- intergranular diffusion of Bi along the Σ5 (310)[001] symmetrical tilt boundary in fcc Cu: DFT (r2SCAN) (remark: this method missed its lab check; may depend on the cell's width) ΔE for moving the solute from its most stable bulk Cu site to the segregation site (negative = downhill) -1.65 eV